SrZrAl₈ (space group No. 12) was studied in r2SCAN, where its mean distance d_avg of the 20 nearest atoms from the Sr site equals 3.657 Å.